With B3LYP, we obtain for 4H-tin disulfide (+3.6% shear, axes [0001] and [1-100]) a calculated direct band gap of 2.997 eV. In experiments on unstrained SnS2 (CdI2 type (C6), P-3m1), the smallest direct gap is 2.88 eV (direct transition, optical absorption).